{"formula": "SnGe13", "sg": "Cm, monoclinic", "case": "neutral germanium vacancy (V_{Ge}) (site 8 of 13), Ge-rich limit, 42-atom supercell", "xc": "PET-OMat-S (machine-learned potential)", "defect formation energy [eV]": 2.45}
{"formula": "Ag3Pd12V", "sg": "P4/mmm, tetragonal", "case": "neutral vanadium antisite on the silver site (site 1 of 2), 32-site supercell", "xc": "r²SCAN", "spin polarization P close to the Fermi level [%]": 19.72, "largest single-site spin moment (m_max) [μ_B]": 1.893}
{"formula": "NiAuZn6", "sg": "P4/mmm", "xc": "r²SCAN", "length of lattice vector a [Å]": 3.798, "c lattice constant [Å]": 7.597}
{"formula": "Cd3S2O", "sg": "Cc", "xc": "HSE", "enthalpy of mixing ΔH_mix from the P63mc end members CdO and CdS [meV atom⁻¹]": 33.71}
{"formula": "PdSr2Ge2", "sg": "C2/m, monoclinic", "xc": "HSE", "remark": "doubtful: it includes the strain energy of another functional's geometry", "ΔEf [eV per atom]": -0.71}
{"formula": "Ga6AsSb5", "sg": "R3", "case": "Pb substituting for Ga (site 4 of 4), 1 in 12", "xc": "r²SCAN", "length of lattice vector a [Å]": 7.489, "c lattice constant [Å]": 21.22, "avg. dopant–NN distance (4 neighbors) [Å]": 2.929, "volume change per atom [%]": 3.251}
{"formula": "Cu5Pd", "sg": "Cmmm, orthorhombic", "xc": "HSE", "calculated electronic band gap [eV]": 0.00}
{"formula": "Ga8Sn", "sg": "I4/mmm", "case": "(100) surface, 8.7 Å film", "xc": "GGA-PBEsol", "mean distance to the closest neighbouring atom [Å]": 2.715, "height difference between the highest and lowest nuclei in the film [Å]": 7.067, "minimum interatomic distance [Å]": 2.649}
{"formula": "GaAu", "case": "(10-10) surface slab, ~10 Å thick", "xc": "GGA-PBEsol", "length of lattice vector a [Å]": 3.852, "lattice parameter b [Å]": 5.722, "mean distance to the closest neighbouring atom [Å]": 2.594, "distance between the outermost atomic planes [Å]": 8.342}
{"formula": "Al5Ga", "sg": "P-3m1, trigonal", "xc": "PET-OMat-S (machine-learned potential)", "ΔEf [eV per atom]": 0.02}
{"formula": "ZnPt4La", "sg": "Cmmm, orthorhombic", "xc": "vdW-DF-cx", "D(E) averaged from about 0.4 eV below to about 0.4 eV above EF [states/eV per atom]": 0.425}
{"formula": "PtLaGeSi", "sg": "P2_1/m, monoclinic", "xc": "GGA-PBEsol", "remark": "doubtful: it relaxed to a cell whose proportions differ from the given one's by over 8%", "ΔEf [eV per atom]": -1.08}
{"formula": "PtRuW2", "sg": "I4/mmm, tetragonal", "case": "(100) surface, 7.8 Å slab", "xc": "HSE", "calculated electronic band gap [eV]": 0.00}
{"formula": "SrB2PtO6", "sg": "R-3", "case": "Ge substituting for B, 25% Ge", "xc": "GGA-PBEsol", "calculated largest energy gap near the Fermi level [eV]": 1.385, "calculated electronic gap between occupied and empty levels [eV]": 0.198}
{"formula": "LaBa2O3", "sg": "Immm, orthorhombic", "xc": "HSE", "calculated electronic band gap [eV]": 0.00}
{"formula": "ordered In0.25Al0.75P", "sg": "R3m, rhombohedral", "xc": "HSE", "calculated largest energy gap near the Fermi level [eV]": 1.851, "calculated electronic gap between occupied and empty levels [eV]": 1.851}
{"formula": "MgCdTe2", "sg": "C2/m", "case": "(010) surface, 4.2 Å film", "xc": "MS-B86bl", "EA [eV]": 3.67}
{"formula": "FeZr2Sc", "sg": "P4mm, tetragonal", "case": "neutral zirconium vacancy (V_{Zr}) (14-fold site), 32-site supercell", "xc": "optB88-vdW", "D(E) averaged from about 0.4 eV below to about 0.4 eV above EF [states/eV per atom]": 1.059}
{"formula": "Ta2TiGe2", "sg": "P4/mbm, tetragonal", "case": "(100) surface, 6.7 Å slab", "xc": "HSEsol", "remark": "doubtful: it includes the strain energy of another functional's geometry", "surface energy γ [J/m2]": 2.90}
{"formula": "ordered Mg0.5Zn0.5Se", "sg": "Pmc2_1, orthorhombic", "case": "(010) surface, 7.1 Å slab", "xc": "MS0", "calculated minimum direct band gap [eV]": 2.856}
{"formula": "Al2Au4Mn", "sg": "I4/mmm, tetragonal", "case": "neutral manganese vacancy (V_{Mn}), 28-site supercell", "xc": "GGA-PBEsol", "average displacement of first-nearest-neighbor atoms away from the defect site [Å]": -0.038, "largest displacement magnitude among host-lattice atoms [Å]": 0.057}
{"formula": "CuF3", "sg": "P6_322, hexagonal", "case": "silver incorporated on the copper sublattice (Ag_{Cu}), substituted fraction x = 1/6", "xc": "r²SCAN", "length of lattice vector a [Å]": 4.758, "c lattice constant [Å]": 4.523, "avg. dopant–NN distance (6 neighbors) [Å]": 2.024, "volume change per atom [%]": 4.516}
{"formula": "AuPt5V4", "sg": "P4/mmm, tetragonal", "case": "(110) surface, 3.8 Å slab", "xc": "HSE", "calculated electronic band gap [eV]": 0.00}
{"formula": "MgZnCd4S2Se4", "sg": "Cm", "xc": "r²SCAN", "calculated electronic band gap [eV]": 1.47}
{"formula": "ordered Sb2Se1.5Te1.5", "sg": "Immm, orthorhombic", "case": "(010) surface, 12.1 Å slab", "xc": "TM", "remark": "doubtful: it includes the strain energy of another functional's geometry", "surface energy γ [J/m2]": 0.16}
{"formula": "ordered AlP0.6As0.4", "sg": "C2, monoclinic", "case": "(100) surface, 17.6 Å slab", "xc": "r²SCAN", "EA [eV]": 4.61}
{"formula": "AuKRbSb", "sg": "Ama2, orthorhombic", "case": "neutral gold vacancy (V_{Au}), 32-site supercell", "xc": "GGA-PBEsol", "calculated largest energy gap near the Fermi level [eV]": 0.808, "calculated electronic gap between occupied and empty levels [eV]": 0.000}
{"formula": "ordered Ba0.5Sr0.5MgIn3", "sg": "C222, orthorhombic", "xc": "DFT-LDA", "remark": "doubtful: it includes the strain energy of another functional's geometry", "ΔEf [eV per atom]": -0.40}
{"formula": "Y3Ir2AgIn3", "sg": "P31m", "case": "Zn substituting for Ir, 1 in 6", "xc": "GGA-PBEsol", "D(E) averaged from about 0.4 eV below to about 0.4 eV above EF [states/eV per atom]": 0.570}
{"formula": "InZr4Ge", "sg": "P4/mcc, tetragonal", "case": "neutral indium antisite on the zirconium site (In_{Zr}), 24-site supercell", "xc": "DFT-LDA", "D(E) averaged from about 0.4 eV below to about 0.4 eV above EF [states/eV per atom]": 0.831}
{"formula": "BaPb2BN3", "sg": "P4/mmm, tetragonal", "xc": "vdW-DF3-opt1", "calculated electronic band gap [eV]": 0.00}
{"formula": "InAg5Au6", "case": "(001) surface slab, ~12 Å thick ({110} of the parent tetragonal lattice), outermost Au replaced by Hg", "xc": "GGA-PBEsol", "calculated electronic band gap [eV]": 0.00}